DFT results

Fe3Co2Pt4Ni intermetallic (space group Pmm2) by HSE06 => magnetic moment 1.61 μB/atom
GdCu2In intermetallic (space group Fm-3m), (110) face, 7.0 Å thick layer by HSE06 => magnetic moment 1.90 μB/atom
CoRh2Te4 (cobalt rhodium telluride), thin film exposing the (001) face, around 12 Å in thickness, indices relative to the ordered structure's axes by r²SCAN => magnetic moment 0.20 μB/atom
Ru4CoAl5 (space group P4/mmm), (110) surface, 4.2 Å film by r²SCAN+rVV10 => magnetic moment 0.41 μB/atom
Co3PdNi2 intermetallic (space group P3m1), (11-20) face, 3.8 Å thick layer by r²SCAN => magnetic moment 1.34 μB/atom
MnBeTe2 (manganese beryllium telluride) (space group Cm) by revTPSS (remark: not the ground state) => magnetic moment 1.25 μB/atom
YMnFeGe2 (yttrium manganese iron germanide) (space group I-4m2), (100) face, 3.9 Å thick layer by r²SCAN+rVV10 => magnetic moment 1.20 μB/atom
VSn3Se8 (vanadium tin selenide) (space group P-3m1) by LDA => magnetic moment 0.09 μB/atom
Fe9Al8In4 intermetallic (space group P1) by r²SCAN => magnetic moment 0.91 μB/atom
CsRbMgCrH6 (space group P3m1) by r²SCANh => magnetic moment 0.20 μB/atom
KFeAgF6 (space group C2), (100) surface, 11.8 Å film by GGA-PBEsol => magnetic moment 0.44 μB/atom
Eu2SeS3 (space group Imm2) by r²SCAN => magnetic moment 2.00 μB/atom